Computed values

Within PBEsol, strontium tungstate [P2/c] is found to have a computed band-gap energy of 3.24 eV.
The (100) surface of FeCo₃Pd₃ [Imm2] (5.3 Å film) was studied in HSE06, where its computed band-gap energy equals 0.00 eV.
The (10-10) surface of Y₆GaAs₂ [P-62m] (20.3 Å film) was studied in r2SCAN, where its computed band-gap energy equals 0.00 eV.
Within N12, SrCaCu₂O₄ [I4/mmm] is found to have a computed band-gap energy of 0.00 eV.